Calculated properties

Formula; Symmetry; Case; Functional; Remark; Result
Bi6CaO20P4; P-1, triclinic; p-type transport; HSE06 with spin–orbit coupling; The holes are so heavy that they may hop rather than move in bands, which the calculation assumes; "maximum power factor divided by relaxation time at 600 K 11 ×10¹⁰ W/(m K² s); maximum power factor divided by relaxation time at 900 K 13 ×10¹⁰ W/(m K² s)"
Cu2ZnSiTe2Se2; Fmm2; -; r²SCAN; -; "rms vibrational amplitude of copper along a single axis at T = 0 K 0.052 Å; rms vibrational amplitude of zinc along a single axis at T = 0 K 0.051 Å; rms vibrational amplitude of silicon along a single axis at T = 0 K 0.049 Å; rms vibrational amplitude of tellurium along a single axis at T = 0 K 0.038 Å; rms vibrational amplitude of selenium along a single axis at T = 0 K 0.042 Å"
CaCl6Fe; C2/c, monoclinic; -; r2SCAN+U+rVV10; -; "valence band DOS mass 5.6 m0; 300 K effective density of valence-band states NV 3.3e+20 per cm³; separation of the two highest valence bands in the VBM spin channel 0.00 eV"
Y2Ni3PtSi4; P-4m2; -; r²SCAN; -; "zz component of the Pt electric-field-gradient tensor in its principal axis system -11.3 ×10²¹ V/m²; ηQ(Pt) 0.00"
I4/mcm Ta2B(211) on P3221 SiO2(01-11); -; -; r2SCAN+rVV10; this method failed a lab check: work of separation; work of interfacial separation 2.01 J/m²
TaCoAu; I4mm; -; r2SCAN with spin–orbit coupling; -; "anisotropy constant K 0.77 MJ/m³; magnetocrystalline anisotropy (MCA) 0.22 meV per magnetic atom"
LaFeSiN; P4/nmm; -; r2SCAN with spin–orbit coupling; -; "anisotropy constant K 0.83 MJ/m³; magnetocrystalline anisotropy (MCA) 0.32 meV per magnetic atom; magnetocrystalline anisotropy field μ₀H_A 5.8 T; hardness parameter κ 2.82; theoretical maximum energy product 26 kJ/m³"
Ba2SeTe; Pmmn, orthorhombic; -; HSE06 with spin–orbit coupling; -; Seebeck coefficient α at 900 K without doping -516 μV/K
BaLa5; P4/mmm; -; r²SCAN; -; resistivity–mean free path product along the worst axis 124 ×10⁻¹⁶ Ω m²
RbNa2BO3; Pmmn; interstitial B, in the growth that favours it most; r2SCAN with HSE06 band edges; further charges may be stable; "E_form at the VBM (q = +3) -2.94 eV; E_form at the VBM (q = +2) -0.76 eV; E_form at the VBM (q = +1) 0.44 eV; E_form at the VBM (q = 0) 3.30 eV"
Ca2AuGa4Al3; P-4m2; -; r²SCAN; -; "zz component of the Au electric-field-gradient tensor in its principal axis system -8.85 ×10²¹ V/m²; ηQ(Au) 0.00"
As2Mn4Zr; P42/mnm, tetragonal; -; r2SCAN with spin–orbit coupling; -; "mL(Zr) with spins along the c direction 0.007 Bohr magnetons; mL(Mn) with spins along the c direction 0.025 Bohr magnetons; orbital magnetic moment of manganese with spins along the a axis 0.018 Bohr magnetons"
FeO12V4; P1, triclinic; -; r2SCAN+U; -; enthalpy of formation -2.05 eV per atom
chalcostibite CuS2Sb; -; sulfur vacancy, Wyckoff position 4c at (0.12, 0.25, 0.32); DD-RSH-CAM; further charges may be stable; "E(2+/0) - E_VBM 0.74 eV; E_CBM - E(2+/0) 1.05 eV"
Ir2RhSn2Y3Zn; Amm2, orthorhombic; -; r²SCAN; -; "zz component of the Ir electric-field-gradient tensor in its principal axis system 34.1 ×10²¹ V/m²; ηQ(Ir) 0.53; magnitude of the Ir quadrupole coupling constant 673 MHz; highest Ir NQR frequency 352 MHz"
BaSb2; P21/m; holes; r2SCAN with spin–orbit coupling; The undoped crystal's own electrons and holes change the coefficient by 10 μV/K or more up to 10²⁰ per cm³ at 300 K, up to 10²⁰ at 600 K and up to 10²⁰ at 900 K, and the second set's often at heavier doping and lower temperature too. Those values, of which some even have their sign reversed, hang on the overlap, and on giving electrons and holes the same relaxation time. r2SCAN can close a real gap; thermoelectric power at 900 K and a carrier density of 1e+20 cm⁻³ -1 μV/K